Computed values

r2SCAN run on CaBaH4 (P-1) finished: magnetic moment per atom = 0.0 μ_B/atom
HSEsol run on Bi2TeO6 (P2_12_12_1) finished: magnetic moment per atom = 0.0 μ_B/atom
r2SCAN+rVV10 run on Sn2MgSe5 (P2/c) finished: magnetic moment per atom = 0.0 μ_B/atom
r2SCAN run on Ac4SbAs2N (I-42d) finished: magnetic moment per atom = 0.0 μ_B/atom
r2SCAN+rVV10 run on Cs3Pd6Tl2Pb2Sn2 (P-3m1) finished: magnetic moment per atom = 0.0 μ_B/atom
r2SCAN run on Nowotny–Juza MgLiAs finished: magnetic moment per atom = 0.0 μ_B/atom
PBEsol run on W2PdN3 (P-6m2) finished: magnetic moment per atom = 0.0 μ_B/atom
r2SCAN run on Ta8N13 (Pm) finished: magnetic moment per atom = 0.0 μ_B/atom
r2SCAN+U run on CoRb2As2O7 (P-42_1m) finished: magnetic moment per atom = 0.0 μ_B/atom
r2SCAN run on TcTa2B2 (P4/mbm) finished: magnetic moment per atom = 0.0 μ_B/atom
r2SCAN+rVV10 run on W3NaSe3 (P6_3/m) finished: magnetic moment per atom = 0.0 μ_B/atom
r2SCAN run on Pt3LiSi6 (Immm) finished: magnetic moment per atom = 0.0 μ_B/atom
r2SCAN run on SnAl2BeN4 (Pmn2_1) finished: magnetic moment per atom = 0.0 μ_B/atom
r2SCAN run on Ba3Lu4O9 (R32) finished: magnetic moment per atom = 0.0 μ_B/atom
r2SCAN+rVV10 run on TlSe-type GaInTe2 finished: magnetic moment per atom = 0.0 μ_B/atom
PBEsol run on AuPt4Pd (C2/m) finished: magnetic moment per atom = 0.0 μ_B/atom
r2SCAN run on Cd2Ni5GeB2 (P4/mbm) finished: magnetic moment per atom = 0.0 μ_B/atom
r2SCAN run on PdCo3 (R-3m) finished: magnetic moment per atom = 1.5 μ_B/atom
r2SCAN run on InSn2(PO4)2F5 (P21/c) finished: magnetic moment per atom = 0.0 μ_B/atom
vdW-DF-cx run on Y2Sc2O4(OH)2Se (R-3m) finished: magnetic moment per atom = 0.0 μ_B/atom
r2SCAN run on Ta2LaCsO7 (Pmc2_1) finished: magnetic moment per atom = 0.0 μ_B/atom
r2SCAN run on BeBi2S4 (P2_1/c) finished: magnetic moment per atom = 0.0 μ_B/atom
r2SCAN run on Mo6RhY11Ba18O54 (P-1) finished: magnetic moment per atom = 0.0 μ_B/atom
r2SCAN run on Ca7Sc2O10 (Cmcm) finished: magnetic moment per atom = 0.0 μ_B/atom
r2SCAN run on NiLaAsO (P4/nmm) finished: magnetic moment per atom = 0.0 μ_B/atom
r2SCAN run on Al2Fe5Ge (P4/nmm) finished: magnetic moment per atom = 1.5 μ_B/atom
HSE06 run on Al2CuAgS4 (I-4) finished: magnetic moment per atom = 0.0 μ_B/atom
r2SCAN run on Hg4Zr6Sc3B16 (P3m1) finished: magnetic moment per atom = 0.0 μ_B/atom
r2SCAN run on Mo2Al3Si (P3112) finished: magnetic moment per atom = 0.0 μ_B/atom
r2SCAN+rVV10 run on Bi2Ca6S9 (C2/c) finished: magnetic moment per atom = 0.0 μ_B/atom
HSE06 run on TiZnO3 (C2/m) finished: magnetic moment per atom = 0.0 μ_B/atom
r2SCAN+rVV10 run on Sn4In7Zn4MoSb15Cl (P1) finished: magnetic moment per atom = 0.0 μ_B/atom